Calculated properties

thermal AB-cycle ALD of WSi$_{2}$ (A = WOCl$_{4}$, B = Si$_{2}$H$_{6}$) on Si-terminated tetragonal WSi$_{2}$(112) (doses: 10 Pa for 2 s then 100 Pa for 10 s, with 5 s purges) was studied in a mean-field microkinetic model on RPBE//rev-vdW-DF2 (worse than guessing on published processes) (remark: this model missed its lab check; some by-products' volatility is assumed; saturation is unsure, as dense layers rebuild the surface; no growth of WSi2, with solid SiO2 favoured; that may be false, as this functional puts deposition too far uphill; not yet steady), where its net Si growth per cycle (400 °C) equals 0.085 atoms/nm² and its net W growth per cycle (400 °C) equals 0.043 atoms/nm².
thermal ALD of Ti5Si3 on Si/Ti-terminated Ti5Si3(0001) using TiI4, SiCl4 and H2 in sequence (doses: 10 Pa for 2 s then 100 Pa for 10 s then 100 Pa for 10 s, with 5 s purges) was studied in a mean-field microkinetic model on r2SCAN+rVV10//rev-vdW-DF2 (worse than guessing on published processes) (remark: this model missed its lab check; some by-products' volatility is assumed; no growth of Ti5Si3, with solid TiCl3 favoured; that may be false, as this functional puts deposition too far uphill), where its net Si growth per cycle (100 °C) equals 0.00 atoms/nm², its net Ti growth per cycle (100 °C) equals 0.00 atoms/nm², its net Si growth per cycle (200 °C) equals -0.021 atoms/nm² and its net Ti growth per cycle (200 °C) equals -0.035 atoms/nm².